IrGe4 [P3121, trigonal], Pt_Ge (site 2 of 3), 1/24 substitution by hybrid DFT (HSE06) -> substitution energy E_sub -0.05 eV
Zr3GaN2 [P63/mmc], P substituting for N, 1 in 12 by SOGGA (remark: doubtful: it includes the strain energy of another functional's geometry) -> substitution energy E_sub 2.51 eV
CsMnAs [P4/nmm, tetragonal], Al_Mn, 1/8 substitution by DFT (PBEsol) (remark: doubtful: the cell's symmetry or starting geometry may have kept it from a lower structure) -> substitution energy E_sub -0.40 eV
Hf6BGe2 [P31m, trigonal], Ta_Hf (14-fold site), 1/18 substitution by DFT (PBEsol) -> substitution energy E_sub -0.03 eV